Formula, Symmetry, experiment, Method, Result
VCo₂Ni, R-3m, -, r2SCAN, V 3d projected DOS at the Fermi level (states/eV per V atom) 0.42; Co 3d projected DOS at the Fermi level (states/eV per Co atom) 0.56; Ni 3d projected DOS at the Fermi level (states/eV per Ni atom) 0.63
CoPd₂Se₄, Imma, -, r2SCAN, absorption cross section per unit volume of a small sphere in water from 400 to 700 nm 17 μm²/μm³; absorption cross section per unit volume of a small sphere in water from 700 to 1350 nm 5.5 μm²/μm³
Nb₂Ni₃Al, P6₃/mmc, -, r2SCAN, mean atoms-in-molecules (AIM) basin volume for Nb 14.9 Å³; mean atoms-in-molecules (AIM) basin volume for Ni 14.5 Å³; mean atoms-in-molecules (AIM) basin volume for Al 6.9 Å³
RbPN2, C2/c, -, r2SCAN, principal EFG component V_zz at the Rb site 4.30 ×10²¹ V/m²; asymmetry parameter η of the Rb EFG tensor 0.35; absolute value of eQV_zz/h at the rubidium nucleus 13.9 MHz; highest-frequency Rb NQR line 7.09 MHz; principal EFG component V_zz at the P site -1.16 ×10²¹ V/m²; asymmetry parameter η of the P EFG tensor 0.41
LaMg4, Immm, -, r2SCAN, shortest Mg–Mg distance 3.02 Å; shortest La–La distance 3.46 Å
CsSrH2F, P4/mmm, -, r2SCAN, mean net atomic charge of Cs from Bader analysis 0.82 e; mean net atomic charge of Sr from Bader analysis 1.58 e; mean net atomic charge of H from Bader analysis -0.76 e; mean net atomic charge of F from Bader analysis -0.88 e
SrCaGa, Pnma, -, r2SCAN, absolute value of eQV_zz/h at the calcium nucleus 0.795 MHz; highest-frequency Ca NQR line 0.165 MHz; principal EFG component V_zz at the Ga site 1.93 ×10²¹ V/m²; asymmetry parameter η of the Ga EFG tensor 0.53; absolute value of eQV_zz/h at the gallium nucleus 7.97 MHz; highest-frequency Ga NQR line 4.17 MHz
SiO₂, I4/mcm, "SiO2 (phase not stated): cohesive energy 6.43 eV per atom (heats of formation), density 2.65 g/cm³ (crystalline)", r2SCAN, ΔE_hull 23 meV/atom; energy of cohesion 6.45 eV atom⁻¹; density 1.82 g/cm3
ordered Hf₀.₅Ti₀.₅Ag₂, P4/mmm, -, r2SCAN, calculated band-gap energy (incl. SOC) 0.00 eV
La₃FeGaS₇, P6₃, -, r2SCAN, "hole eff. mass (ab plane) 46 m0; m*_h,∥c 1.7 m0"
Pd2Sn, P63/mmc, -, r2SCAN, interband imaginary permittivity ε″ at 0.5 eV 21; interband imaginary permittivity ε″ at 0.75 eV 8.2; interband imaginary permittivity ε″ at 1 eV 6.8; interband imaginary permittivity ε″ at 1.25 eV 11; interband imaginary permittivity ε″ at 1.5 eV 19; interband imaginary permittivity ε″ at 2 eV 11
Rb2ZnMnF6, Fm-3m, -, r2SCAN+U, ΔE_hull 0.0 meV/atom; density 4.63 g/cm3
SrZnOTe, P2₁2₁2₁, -, r2SCAN, principal EFG component V_zz at the Sr site -12.7 ×10²¹ V/m²; asymmetry parameter η of the Sr EFG tensor 0.33; absolute value of eQV_zz/h at the strontium nucleus 93.9 MHz; highest-frequency Sr NQR line 15.5 MHz; principal EFG component V_zz at the Zn site -6.63 ×10²¹ V/m²; asymmetry parameter η of the Zn EFG tensor 0.35
Ra₃In₂Bi₄, C2/m, -, r2SCAN+rVV10, reflection dip wavelength λ_dip 640 nm; reflectivity at the dip 40 %
Mg₂PoSe, I-42d, -, r2SCAN+rVV10, energy separation between the two highest valence bands 0.12 eV
K₂Sr₃Mn₂(P₂O₇)₃, P2₁, -, r2SCAN+U, electron effective mass 0.56 m0